{"formula": "amorphous HfO2 with 6.7 OH per 100 Å² of surface", "case": "HfI4 adsorbed on a full inhibitor layer of bis(dimethylamino)dimethylsilane (bound by SiMe2(NMe2)2 + H* → SiC4H12N* + C2H7N; 1.7 per nm²), less one molecule per cell,, supercell area of 1.19 nm²", "xc": "transition-state theory on rev-vdW-DF2//r2SCAN+rVV10", "remark": "not checked against measurements; one patch of a glass that a learned potential made; with estimated vibrations", "log10 k_des (k_des in s⁻¹) for desorption of the intact molecule at 150 °C": 6.1, "log10 k_des (k_des in s⁻¹) for desorption of the intact molecule at 250 °C": 8.5, "log10 k_des (k_des in s⁻¹) for desorption of the intact molecule at 350 °C": 10.2}
{"formula": "amorphous SiO2 with 4.1 OH per 100 Å² of surface", "case": "reaction Ru(tmm)(CO)3 → Ru(tmm)(CO)2* + CO (Ru(tmm)(CO)3 = tricarbonyl(trimethylenemethane)ruthenium) at a full inhibitor layer of phenylphosphonic acid (bound by PhPO3H2 + OH* → PC6H6O3* + H2O; 3.4 per nm²), less one molecule per cell,, 1.45 nm² surface unit cell, gas-phase pressure of 10 Pa", "xc": "transition-state theory on optB88-vdW//r2SCAN+rVV10", "remark": "not checked against measurements; a higher saddle may lie on the way; an upper limit; assumes that the by-product leaves freely; from a constrained structure, not a true saddle; one patch of a glass that a learned potential made; the constraint may raise the top; the final products' energy is unknown; the slab has a lower form; with estimated vibrations", "log10 of the net rate per site in s⁻¹ at 150 °C, ignoring competing reactions": -29.3, "log10 of the net rate per site in s⁻¹ at 250 °C, ignoring competing reactions": -24.0, "log10 of the net rate per site in s⁻¹ at 350 °C, ignoring competing reactions": -20.4}
{"formula": "clean tungsten (110) surface", "case": "tetrakis(dimethylamido)hafnium adsorbed on a full inhibitor layer of FC6H4NH2 (bound by FC6H4NH2 → C6H5NF* + ½ H2; 2.7 per nm²), less one molecule per cell,, supercell area of 1.48 nm²", "xc": "transition-state theory on r2SCAN+rVV10", "remark": "not checked against measurements; with estimated vibrations", "Arrhenius E_des for intact molecular desorption at 250 °C [eV]": 1.25, "log10(A_des / s⁻¹) for molecular desorption at 250 °C": 23.7, "log10 k_des (k_des in s⁻¹) for desorption of the intact molecule at 150 °C": 8.8, "log10 k_des (k_des in s⁻¹) for desorption of the intact molecule at 250 °C": 11.6}
{"formula": "clean ruthenium (0001) surface", "case": "reaction C2H5S* → C2H4 + SH* at a full inhibitor layer of diethyl disulfide (bound by Et2S2 → 2 C2H5S*; 2.5 per nm²), supercell area of 1.57 nm²", "xc": "r2SCAN+rVV10", "remark": "the saddle may be that of another motion", "lower limit of the transition-state imaginary frequency [cm-1]": 897}
{"formula": "amorphous MoO3 slab with a surface OH density of 4.1 per nm², modeling the native oxide on molybdenum", "case": "reaction O-H* + MoO2Cl2 → O-MoO2Cl* + HCl at a full inhibitor layer of acetic acid (bound by AcOH + OH* → C2H3O2* + H2O; 4.1 per nm²), less one molecule per cell,, supercell area of 1.46 nm²", "xc": "r2SCAN+rVV10", "remark": "not checked against measurements; a structure isn't fully relaxed; one patch of a glass that a learned potential made; the reference layer relaxed to a lower form", "reaction energy between isolated reactants and isolated products [eV]": -0.11}
{"formula": "TiN(111) capped by 1 ML O in the next-layer N positions, with one in three O bearing H", "case": "reaction O-H* + Hf(MeCp)2Me2 → O-Hf(MeCp)Me2* + MeCpH (Hf(MeCp)2Me2 = dimethylbis(methylcyclopentadienyl)hafnium), 1.62 nm² surface unit cell, gas-phase pressure of 10 Pa", "xc": "transition-state theory on r2SCAN+rVV10", "remark": "this method missed its lab check on sticking probabilities; a higher saddle may lie on the way; an unconfirmed saddle; with estimated vibrations", "log10 of the prefactor of the reaction from the adsorbed state in s⁻¹ at 250 °C": 12.1, "common logarithm of the forward reaction rate coefficient (per second, from the adsorbed state) at 250 °C": -3.4}
{"formula": "bare Mo(110)", "case": "reaction MoF6 → MoF4* + F* + F* at a full inhibitor layer of pyridine (bound by pyridine → C5H4N* + ½ H2; 4.6 per nm²), 1.54 nm² cell", "xc": "r2SCAN+rVV10", "remark": "not checked against measurements; the inhibitors move aside, over an unknown barrier", "E(adsorbed products) − E(separated reactants) [eV]": -2.66}
{"formula": "clean copper (100) surface", "case": "Mo(CO)6 adsorbed, supercell area of 1.01 nm²", "xc": "r2SCAN+rVV10", "Δμ per cell on adsorption (positive for positive end outward) [e Å]": 0.17, "work function change ΔΦ on adsorption [eV]": -0.31, "ΔE_ZPE of adsorption [eV]": 0.00}